Computed values

La on Zr's site next to a vacancy of O in HfZrO4 (Pc) (polar orthorhombic phase, Hf and Zr in alternate (001) planes, charge -1, on the O site with 2 Zr at 2.04 to 2.16 Å and 1 Hf at 2.13 Å) was studied in r²SCAN (remark: such values missed their lab check, which had only other elements), where its initial-state shift in Zr 3d core-electron binding energy (ΔCEBE) from its perfect-crystal value, for a single atom 2.8 Å from the defect center equals -0.62 eV.